DFT results

Task: estimate the RPBE//rev-vdW-DF2 result for Al(C2H5)2Cl on Al-terminated θ-CuAl2(001) (remark: the same calculation in rev-vdW-DF2 missed its lab check on binding energies).
Answer: Gibbs free energy change on adsorption (harmonic) at 200 °C and 10 Pa 0.81 eV, Gibbs free energy change on adsorption (harmonic) at 300 °C and 10 Pa 1.07 eV and Gibbs free energy change on adsorption (harmonic) at 400 °C and 10 Pa 1.33 eV

Task: estimate the RPBE//rev-vdW-DF2 result for an HEtCp molecule adsorbed on the (100) surface of rhodium (EtCpH: 1-ethylcyclopentadiene) (remark: the same calculation in rev-vdW-DF2 missed its lab check on binding energies).
Answer: Gibbs free energy change on adsorption (harmonic) at 200 °C and 10 Pa 0.60 eV, Gibbs free energy change on adsorption (harmonic) at 300 °C and 10 Pa 0.89 eV and Gibbs free energy change on adsorption (harmonic) at 400 °C and 10 Pa 1.18 eV

Q: What does rev-vdW-DF2 give for CH3CCH on Al-terminated ZrAl3(110) with the ZrAl₃-type (D0₂₃) structure (remark: this method missed its lab check on binding energies)?
A: The Gibbs free energy change on adsorption (harmonic) at 200 °C and 10 Pa is -1.07 eV, the Gibbs free energy change on adsorption (harmonic) at 300 °C and 10 Pa is -0.81 eV and the Gibbs free energy change on adsorption (harmonic) at 400 °C and 10 Pa is -0.54 eV.

Task: estimate the optB88-vdW//rev-vdW-DF2 result for cyclo[CHCHCHCHCHCHCHCH] on Al/Cu-terminated (001)-oriented η2-CuAl (axes chosen so that b < c < a) (remark: the same calculation in rev-vdW-DF2 missed its lab check on binding energies).
Answer: Gibbs free energy change on adsorption (harmonic) at 200 °C and 10 Pa -1.19 eV, Gibbs free energy change on adsorption (harmonic) at 300 °C and 10 Pa -0.91 eV and Gibbs free energy change on adsorption (harmonic) at 400 °C and 10 Pa -0.64 eV

Task: estimate the r²SCAN+rVV10//rev-vdW-DF2 result for AlCl2F on Al-terminated NiAl(100) (remark: the same calculation in rev-vdW-DF2 missed its lab check on binding energies).
Answer: Gibbs free energy change on adsorption (harmonic) at 200 °C and 10 Pa -1.69 eV, Gibbs free energy change on adsorption (harmonic) at 300 °C and 10 Pa -1.43 eV and Gibbs free energy change on adsorption (harmonic) at 400 °C and 10 Pa -1.17 eV

Q: What does r²SCAN+rVV10//rev-vdW-DF2 give for Al(N(CH3)2)2(iPr-amd) adsorbed on Al-terminated Ni2Al3(10-11) (iPr-amd: N,N'-diisopropylacetamidinate) (remark: the same calculation in rev-vdW-DF2 missed its lab check on binding energies)?
A: The Gibbs free energy change on adsorption (harmonic) at 200 °C and 10 Pa is -0.87 eV, the Gibbs free energy change on adsorption (harmonic) at 300 °C and 10 Pa is -0.49 eV and the Gibbs free energy change on adsorption (harmonic) at 400 °C and 10 Pa is -0.12 eV.

Q: What does r²SCAN+rVV10//rev-vdW-DF2 give for HfF3 adsorbed on Si-terminated HfSi(210) (axes b < c < a) (remark: the same calculation in rev-vdW-DF2 missed its lab check on binding energies)?
A: The Gibbs free energy change on adsorption (harmonic) at 200 °C and 10 Pa is -2.19 eV, the Gibbs free energy change on adsorption (harmonic) at 300 °C and 10 Pa is -1.91 eV and the Gibbs free energy change on adsorption (harmonic) at 400 °C and 10 Pa is -1.64 eV.

Q: What does r²SCAN+rVV10//rev-vdW-DF2 give for SiF4 on Si-terminated Mo5Si3(110) (remark: the same calculation in rev-vdW-DF2 missed its lab check on binding energies)?
A: The Gibbs free energy change on adsorption (harmonic) at 200 °C and 10 Pa is 0.80 eV, the Gibbs free energy change on adsorption (harmonic) at 300 °C and 10 Pa is 1.00 eV and the Gibbs free energy change on adsorption (harmonic) at 400 °C and 10 Pa is 1.21 eV.

Task: estimate the RPBE//rev-vdW-DF2 result for H2O adsorbed on the Al/Ru-terminated RuAl(110) surface (remark: the same calculation in rev-vdW-DF2 missed its lab check on binding energies).
Answer: Gibbs free energy change on adsorption (harmonic) at 200 °C and 10 Pa 0.88 eV, Gibbs free energy change on adsorption (harmonic) at 300 °C and 10 Pa 1.08 eV and Gibbs free energy change on adsorption (harmonic) at 400 °C and 10 Pa 1.28 eV